Calculated properties

crystal, symmetry, functional, ΔHf [eV/atom]
AlC₄Hf₂Nb, No. 47, optPBE-vdW, -0.58